First-principles data

cassiterite (SnO₂), substitutional Al on the Sn site, charge +1, spin 1, about C1 symmetry, nucleus: Sn with 6 O at 2.03 to 2.25 Å, 2.25 Å from the atom with the most spin, mean of 2 alike by hybrid DFT (HSE06) (remark: the isotropic part lacks core polarization) => isotropic ¹¹⁹Sn hyperfine coupling constant A_iso 51.7 MHz, anisotropic ¹¹⁹Sn hyperfine coupling constant b (A∥ = a + 2b) 2.46 MHz